optB88-vdW//rev-vdW-DF2 run on the reaction SiH2I2* → SiHI2* + H* on Ni/Si-terminated NiSi(111) precovered with 1.9 (EtCp) per nm², 1.54 nm² cell (remark: not checked against measurements) finished: reaction energy (each species adsorbed separately) = -1.34 eV
optB88-vdW//rev-vdW-DF2 run on the reaction CHCHCCHCO* → CHCHCCHC* + O* on Ir(100) (remark: not checked against measurements) finished: reaction energy (each species adsorbed separately) = 0.18 eV
rev-vdW-DF2//r²SCAN+rVV10 run on clean AlN(10-10), reaction H2O(g) → OH* + H* (dissociative adsorption; OH goes to the Al atom and H to the N atom) at two top atoms that face each other across a trough (bare Al and bare N), 1.23 nm² cell (remark: not checked against measurements) finished: reaction energy (from the separated reactants to the product) = -2.66 eV
RPBE//r²SCAN+rVV10 run on F-covered Ta(110) (0.8 F atoms per nm² on the terrace), etch step *TaF4 + *F → TaF5(g) (the Ta is an adatom, and takes F from the terrace), 1.23 nm² supercell (remark: not checked against measurements) finished: reaction energy (to the adsorbed product in its lowest form found) = 1.49 eV
rev-vdW-DF2//r²SCAN+rVV10 run on bare GaP(110), etch step *GaF2 + F2(g) → *GaF2-F + F (on 1 P), where F is shared with Ga (F2 splitting its F-F bond; once the site has reacted with 2 F2), 1.25 nm² cell (remark: not checked against measurements; a surface atom is also pulled from its site) finished: reaction energy (from the separated reactants to the product) = -5.88 eV
HSE06-D3(BJ)//r²SCAN+rVV10 with a CCSD(T) cluster correction run on (111)-oriented germanium in which every top surface atom carries one H atom, etch step (*Ge)SiH2F → *GeF + SiH2(g) (SiH2 leaving), cell area 1.25 nm² (remark: r2SCAN+rVV10 missed its lab check on desorption; other bonds change too) finished: reaction energy (to the separated products) = 3.76 eV
rev-vdW-DF2 on r²SCAN+rVV10 geometries run on Si28B6P4O75 glass (a borophosphosilicate with Si, B and P in the atomic proportions 14:3:2), reaction P-O + CH3OH → P-OCH3 + H-O of one molecule with one P-O bond, one typical scissile bond of 1.57 Å, first coordination shell of the attacked P: 4 O, of the leaving O: 1 P and 1 Si subtending 163° (remark: the same calculation in r2SCAN+rVV10 missed its lab check on reaction energies; the glass is a bond-switching model) finished: reaction energy (from the free gas and the empty glass, negative if favourable) = 0.22 eV
optB88-vdW//rev-vdW-DF2 run on the reaction Si2H6* → SiH3SiH2* + H* on Ru(0001) precovered with 2.5 acac per nm², 1.59 nm² cell, acac: acetylacetonate (remark: not checked against measurements; an adsorbate has partly split; an adsorbed state may be short-lived; it may split as it lands) finished: reaction energy (each species adsorbed separately) = -0.09 eV
rev-vdW-DF2 run on reaction Ni(Cp)* → Ni(cyclo[CCHCHCHCH])* + H* on Si-terminated NiSi2(111) precovered with 15.6 Ni per nm², supercell area of 1.15 nm² (remark: this method puts whole depositions too far uphill) finished: reaction energy (each species adsorbed separately) = 0.79 eV
rev-vdW-DF2 run on CH3CCH(ads) → CH2CCH(ads) + H(ads) on CoSi2(110) with mixed Co/Si termination (remark: not checked against measurements) finished: reaction energy (each species adsorbed separately) = 0.55 eV
HSE06-D3(BJ)//r²SCAN+rVV10 run on α-cristobalite SiO2(101) with 4.9 single silanols per nm², reaction O-H* + Mg(EtCp)2 → O-Mg(EtCp)* + EtCpH (first ligand exchange), 1.63 nm² cell (remark: not checked against measurements) finished: reaction energy (from the separated reactants to the separated products) = -0.35 eV, reaction energy (from the separated reactants to the separated products, at the best site found) = -1.08 eV, reaction energy (from the separated reactants to the adsorbed products, before desorption) = -1.44 eV, desorption energy of the gaseous product = 1.10 eV
PBE0-D3(BJ) on r²SCAN+rVV10 geometries run on Hf2Si2O5N2 with an amorphous structure, reaction Hf-O + HCl → Hf-Cl + H-O of one molecule with one Hf-O bond, attack at the Hf of one HfO6 unit, 1.96 Å bond picked for low final-state energy, leaving O shared by 2 Hf with a bridging angle of 147° (remark: the same calculation in r2SCAN+rVV10 missed its lab check on reaction energies; a learned potential made the glass; other bonds change too; the search is unsure in glasses with a metal; the molecule splits at another bond first; the attacked bond doesn't fully break) finished: reaction energy (from the free gas and the empty glass, negative if favourable) = -1.89 eV
RPBE//rev-vdW-DF2 run on the reaction SiCH3* + H* → CH4* + Si* on Si/Ti-terminated Ti5Si3(0001) (remark: not checked against measurements; the program warned about an electronic state) finished: reaction energy (each species adsorbed separately) = 1.09 eV
optB88-vdW//rev-vdW-DF2 run on surface reaction CHC_ads → C2_ads + H_ads on single-crystal Rh(100) (remark: not checked against measurements) finished: reaction energy (each species adsorbed separately) = 0.82 eV
optB88-vdW//rev-vdW-DF2 run on the reaction Ni(tmeda)(C2H5)Cl* → Ni(tmeda)Cl* + C2H5* on Al-terminated Ni2Al3(10-11), tmeda: tetramethylethylenediamine (remark: this method puts whole depositions too far uphill; a bond is so stretched that an adsorbate may be little more than its pieces; a pose with a barely broken bond is lower) finished: reaction energy (each species adsorbed separately) = -1.70 eV
HSE06-D3(BJ)//r²SCAN+rVV10 run on MgCl2(10-14) facet, ligand transfer Cl* + Hdmae → dmae* + HCl (dmae = 2-dimethylaminoethoxide), which hands dmae to a top Mg atom (originally bonded to 5 Cl), 1.56 nm² supercell (remark: not checked against measurements; the product has a lower form) finished: reaction energy (from the separated reactants to the separated products) = -0.31 eV, desorption energy of the gaseous product = 0.34 eV